Computed values

| compound | space group | system | theory | VBM depth below vacuum [eV] |
|---|---|---|---|---|
| orthorhombic Na2ZnS2 | Ibam, No. 72 | (110) surface, outermost layer Na, subsurface S, from the bulk band edges | DFT-r2SCAN | 3.93 |